- Sb_4 on hydroxylated monoclinic HfO₂(1̄11), terminal OH density 2.3 nm⁻², bridging OH density 2.3 nm⁻², unreacted on the surface: r2SCAN+rVV10 (remark: this method missed its lab check; the flat form isn't level) heaped or upright minus flat-lying energy difference -0.93 eV
- Sn_5 on clean Ge(100)-p(2×2) with buckled dimers, unreacted on the surface: rev-vdW-DF2 (remark: the same calculation in r2SCAN+rVV10 missed its lab check; the flat form isn't level) heaped or upright minus flat-lying energy difference 0.87 eV
- adsorbed Sn5 cluster on an α-cristobalite SiO₂(101) slab with areal densities of 2.4 nm⁻² for OSi(CH3)3 and 2.4 nm⁻² for OH, unreacted on the surface: rev-vdW-DF2 (remark: the same calculation in r2SCAN+rVV10 missed its lab check; may include a change of the surface itself; the flat form isn't level) heaped or upright minus flat-lying energy difference -0.58 eV
- supported Sn_5 cluster on SiC(0001) (4H polytype, one terminal H on every top Si site), unreacted on the surface: r2SCAN+rVV10 (remark: this method missed its lab check; the flat form may be barely stable, or a saddle) heaped or upright minus flat-lying energy difference -0.91 eV
- Zn_4 cluster on a 1T-SnS₂ monolayer, unreacted on the surface: HSE06+D3(BJ)//r2SCAN+rVV10 (remark: the same calculation in r2SCAN+rVV10 missed its lab check; the flat form isn't level) heaped or upright minus flat-lying energy difference 0.49 eV
- 3-atom Ru cluster adsorbed on Si(111) whose top Si atoms each carry one CH₃, unreacted on the surface: r2SCAN+rVV10 (remark: this method missed its lab check; may include a change of the surface itself; an atom lies within the surface; the lowest form lies wholly beneath the top layer; the two forms lie at unlike depths, so it's no preference of shape; the flat form isn't level) heaped or upright minus flat-lying energy difference 9.08 eV
- supported Sn3 cluster on the bare (101̄0) facet of ZnO in the wurtzite (B4) structure, unreacted on the surface: r2SCAN+rVV10 (remark: this method missed its lab check) heaped or upright minus flat-lying energy difference 1.43 eV
- Ru_4/ML-MoTe₂ (ML = monolayer), unreacted on the surface: rev-vdW-DF2 (remark: the same calculation in r2SCAN+rVV10 missed its lab check; rests on an intact structure that is metastable against reacting with the surface; the flat form isn't level) heaped or upright minus flat-lying energy difference -0.49 eV
- a 3-atom W cluster on bare rutile TiO2(110), unreacted with the surface: rev-vdW-DF2 (remark: the same calculation in r2SCAN+rVV10 missed its lab check; rests on an intact structure that is metastable against reacting with the surface; depends on the slab's thickness) heaped or upright minus flat-lying energy difference -0.08 eV
- cluster of 6 Zn atoms on the clean Ta termination of θ-TaN(0001), unreacted on the surface: r2SCAN+rVV10 (remark: this method missed its lab check; a larger cell may hold a lower, longer shape; the program warned about an electronic state; the slab's magnetism may be an artefact) heaped or upright minus flat-lying energy difference 0.47 eV
- Nb3 cluster on freestanding monolayer MoS₂ with one in 16 top S atoms missing, unreacted on the surface: r2SCAN+rVV10 (remark: this method missed its lab check; rests on an intact structure that is metastable against reacting with the surface; the flat form isn't level) heaped or upright minus flat-lying energy difference 0.61 eV
- adsorbed niobium cluster of 4 atoms on clean MgO(100), unreacted on the surface: rev-vdW-DF2 (remark: the same calculation in r2SCAN+rVV10 missed its lab check) heaped or upright minus flat-lying energy difference 1.27 eV